Simulation summary

HSE06 predicts that NpSc2Na2S6 (#12) has a theoretical electronic band gap of 2.9 eV.